DFT results

Q: What does optB88-vdW//rev-vdW-DF2 give for the reaction 1/2 [NiCl2]2(g) + 6 SiH3Cl(g) → NiSi2(s) + 4 SiCl2(g) + 9 H2(g) (remark: this method missed its lab check, putting depositions too far uphill)?
A: The electronic energy change of the reaction, ΔE is 1.85 eV, the ΔG at 200 °C with each gas at 1 bar is -2.15 eV, the ΔG at 300 °C with each gas at 1 bar is -2.88 eV and the ΔG at 400 °C with each gas at 1 bar is -3.62 eV.

Task: estimate the rev-vdW-DF2 result for the band of the symmetric Si-H stretch of SiH3 bonded to Ge (one mode per cell) at the reacting site after the step SiH3CH3(g) → SiH3* + CH3* (at the two atoms of one dimer (bare Ge and bare Ge)) on Si(001)-(2×1) surface terminated with hydrogen except at the reaction site (cell area 2.4 nm²) (remark: not checked against measurements; the product may have lower forms).
Answer: IR intensity per cell with the field normal to the surface 29 km/mol

Task: estimate the RPBE//r²SCAN+rVV10 result for the reaction SiH4(g) → SiH3* + H* (dissociative adsorption; SiH3 goes to the Ge atom and H to the Sn atom) at the two atoms of one dimer (bare Ge and bare Sn) on H-terminated Ge(001)-(2×1) except at the reaction site (2.56 nm² surface cell) (remark: r2SCAN+rVV10 missed its lab check on barriers).
Answer: activation barrier relative to the adsorbed state 1.64 eV, ΔE‡ measured from the infinitely separated reactants 1.71 eV, energy barrier of the reverse step 2.31 eV and max(Ej − Ei) over all states i and later states j of the reaction path 1.71 eV

Task: estimate the r²SCAN+rVV10 on rescaled rev-vdW-DF2 geometries result for one P atom filling a single Ti vacancy 1.8 Å beneath the Si-terminated (111) facet of TiSi2 (C54) (shortest axis a, longest axis c, phosphorus relaxes out of the lattice site) (remark: the same calculation in rev-vdW-DF2 missed its lab check on pure metals; the clean surface is partly reconstructed; metastable, as the impurity lies lower away from the site).
Answer: substitution energy E_sub with PH3 gas minus 3/2 H2 as the P reservoir and solid Ti as the Ti reservoir 3.32 eV and energy of segregation from the corresponding site 4.7 Å deep to this site (negative if favorable) -0.89 eV

Q: What does BEEF-vdW on rescaled rev-vdW-DF2 geometries give for F absorbed interstitially just under the (110) surface of Mo (1.8 F nm⁻², minimum-energy site for 2.15 Å ≤ depth ≤ 4.3 Å) (remark: the same calculation in rev-vdW-DF2 missed its lab check on pure metals)?
A: The ΔE_abs(F) vs. HF(g) − ½ H2(g) (< 0 exothermic) is 4.07 eV and the ΔE vs. F(ads) is 5.36 eV.

Task: estimate the r²SCAN+rVV10 result for the reaction [C11H19O2]* + HfCp(NMe2)3 → NMe2* + [C11H19O2]Hf(C5H5)(NMe2)2* (HfCp(NMe2)3 = (cyclopentadienyl)tris(dimethylamido)hafnium) at a full inhibitor layer of 2,2,6,6-tetramethyl-3,5-heptanedione (enol) (bound by Hthd → C11H19O2* + ½ H2; 1.9 per nm²) on bare Ru(0001) (1.57 nm² cell) (remark: not checked against measurements; from a constrained structure, not a true saddle).
Answer: transition-state level, with the zero of energy at the separated reactants 2.38 eV and activation energy from the adsorbed state 3.08 eV

Task: estimate the binary-encounter-Bethe (BEB) theory on Hartree-Fock orbitals with an ωB97M-V threshold result for gaseous VCl3(NHMe) (name: trichloro(methylamido)vanadium) (remark: not checked against measurements; its ionization threshold is unsure; Hartree-Fock's electronic state may differ from DFT's).
Answer: total electron-impact ionization cross section at 70 eV 16.7 Å², total electron-impact ionization cross section at 100 eV 16.3 Å², total electron-impact ionization cross section at 200 eV 13.1 Å², total electron-impact ionization cross section at 500 eV 7.71 Å² and total electron-impact ionization cross section at 1000 eV 4.69 Å²

Q: What does HSE06 on r²SCAN geometries give for a Zn atom (bonded to 5 O; 3.43 Å from the defect) at interstitial H (charge +1; as a hydroxyl; nearest metals Ga at 2.4 Å, In at 2.4 Å, Zn at 2.5 Å, Ga at 2.6 Å and Ga at 2.9 Å) in amorphous In-Ga-Zn oxide (In:Ga:Zn = 2:3:1) (remark: such values missed their lab check; a learned potential made the glass)?
A: The ⁶⁷Zn quadrupole coupling C_Q (eQV_zz/h) is 19.7 MHz.

Task: estimate the HSE06 result for a H-for-O substitution (H_O) in zircon-type ZrSiO4 (remark: the carriers may be the host's own; the host's gap may be too narrow; this method missed its lab check).
Answer: (-1/+1) defect level above the top of the valence band 5.42 eV and (-1/+1) defect level below the bottom of the conduction band 1.03 eV

Q: What does PBEsol give for Al-substituted polar orthorhombic ZrO2 with Al on 6.25% of cation sites and 1.56% of the O sites vacant to compensate it ((111) film, 0% epitaxial strain, one Zr30Al2O63 SQS supercell) (remark: not checked against measurements)?
A: The cell parameter a is 5.246 angstrom, the lattice parameter b is 5.034 angstrom and the c-axis length is 5.047 angstrom.

Task: estimate the PBE0-D3(BJ)//ωB97X-D3(BJ) result for the gas-phase reaction Si(OCH3)3(CH2CH2CH3) + SiH3OH → Si(OCH3)2(OSiH3)(CH2CH2CH3) + CH3OH (second reactant: a molecular model of a lone silanol, in its smallest model; surface modeled: silica) (remark: not checked against measurements).
Answer: ΔH‡(298 K) relative to separated reactants on the singlet surface 68.5 kJ mol⁻¹

Q: What does PBEsol give for Sn-doped antipolar orthorhombic Pbca ZrO2 with 25% of the cation sites occupied by Sn (cell and ions relaxed to zero stress, single Zr24Sn8O64 SQS cell) (remark: not checked against measurements)?
A: The theoretical electronic band gap (counting any defect levels) is 3.13 eV.

Q: What does transition-state theory on rev-vdW-DF2//r²SCAN+rVV10 give for the reaction O-H* + TaCl5 → O-TaCl4* + HCl (first ligand exchange) on α-cristobalite SiO2(101) with 4.9 single silanols per nm² (1.63 nm² cell) (remark: r2SCAN+rVV10 missed its lab check on barriers; the products lie above the transition state)?
A: The log10(k/s⁻¹) from the adsorbed state at 400 °C is 9.2.

Task: estimate the CCSD(T)//ωB97X-D3(BJ) result for the gas-phase ion-pair formation e⁻ + nPrSH → CH3CH2CH2S⁺ (rearranged) + H⁻ + e⁻ (parent molecule: 1-propanethiol) (remark: not checked against measurements).
Answer: thermodynamic energy threshold E_thr at 0 K 9.91 eV

Task: estimate the PBE0-D3(BJ)//ωB97X-D3(BJ) result for gaseous W(NH2)2 (name: diamidotungsten) (remark: not checked against measurements).
Answer: vertical electron detachment energy of the anion 0.60 eV

Q: What does r²SCAN+rVV10 give for the (0001) face of β-Si3N4 (6.0 NH2 + 6.0 NH per nm²) after adsorption of 4.0 HCl per nm² (1.50 nm² surface cell)?
A: The ⟨q_Bader⟩ before modification, lifted surface N bonded to 2 added H is -1.57 e and the mean Bader charge after the modification, lifted surface N bonded to 2 H of the added atoms is -1.13 e.

Task: estimate the HISS + transition-state theory with a kT/h prefactor result for a Si dangling bond (backed by three Si, a centre of the Pb family) near the interface of Si(001) surface covered with Si4O5N2 (0.9 Å into the Si from interface 1, total charge 0, reaction: Si-H → bare Si + H in a nearby bond) (remark: one path at one site in one model; the same calculation in HSE06 missed its lab check).
Answer: log₁₀ of the forward reaction rate (s⁻¹) including zero-point energy at 125 °C -21.1, log₁₀ of the forward reaction rate (s⁻¹) including zero-point energy at 400 °C -7.0, log10(k_reverse [s⁻¹]) at 125 °C, incl. ZPE 5.8 and log10(k_reverse [s⁻¹]) at 400 °C, incl. ZPE 9.0

Task: estimate the LAK on r²SCAN geometries result for an In atom (bonded to 5 O; 3.57 Å from the defect) at an O vacancy holding one H (charge +1; as H on metal; the missing O was bonded to 3 In; nearest metals In at 2.0 Å, In at 2.1 Å, In at 2.2 Å, In at 3.7 Å and In at 3.7 Å) in amorphous oxide of In and Ga in the atomic ratio 3:1 (remark: such values missed their lab check, which had only other elements; a learned potential made the glass).
Answer: quadrupole coupling constant C_Q of ¹¹⁵In -263 MHz

Q: What does HISS give for a V_O–F complex near the a-Al2O3/bixbyite In2O3(001) interface (at a depth of 5.2 Å in amorphous Al2O3 from interface 1) (remark: one site in one model; shallow levels aren't counted; includes a wider rearrangement of the stack)?
A: The stable defect charge q over the entire band gap of bixbyite-type In2O3 is 1 e.

Q: What does PBEsol give for a Re-for-Sc substitution (Re_Sc) in L12 scandium trialuminide in Pm-3m (remark: not checked against measurements)?
A: The trace of the relaxation volume tensor is -10.7 Å3, the slope of the defect formation energy versus biaxial strain in the (001) plane (tensile positive) is 96 meV/% and the dE_f/dε (uniaxial stress ∥ [100], tensile ε > 0) is 39 meV/%.

Task: estimate the PBEsol result for wurtzite AlN doped with 16.7% In on the cation sites ((0001) film, +2% epitaxial strain, one Al40In8N48 SQS supercell) (remark: not checked against measurements).
Answer: ε⊥^S (static, E ⊥ c) 9.38 and low-frequency dielectric constant for E ∥ c, clamped cell 10.93

Task: estimate the binary-encounter-Bethe (BEB) theory on Hartree-Fock orbitals with an ωB97M-V threshold result for gaseous CuH(hfac) (name: (hexafluoroacetylacetonato)hydridocopper) (remark: not checked against measurements; Hartree-Fock's electronic state may differ from DFT's).
Answer: kiz (Maxwellian, Te = 2 eV) 1.6e-16 m³/s, kiz (Maxwellian, Te = 3 eV) 1.4e-15 m³/s, kiz (Maxwellian, Te = 5 eV) 1.1e-14 m³/s and kiz (Maxwellian, Te = 10 eV) 7.5e-14 m³/s

Task: estimate the PW6B95-D3(BJ)//ωB97X-D3(BJ) result for an intermediate of the gas-phase ligand exchange MoF6 + Al(N(CH3)2)3 → Mo(N(CH3)2)F5 + Al(N(CH3)2)2F (singlet state, old and new bonds both present) (remark: not checked against measurements).
Answer: enthalpy change from the free reactants at 298 K -152.7 kJ mol⁻¹

Task: estimate the HSE06 on r²SCAN+rVV10 geometries result for wurtzite AlN doped with 33.3% Gd on the cation sites ((0001) film, +2% biaxial strain, one Al32Gd16N48 SQS, lowest-barrier unconstrained switching path found, 48 f.u.) (remark: not checked against measurements).
Answer: energy barrier to polarisation reversal, ΔEb 23.0 meV per formula unit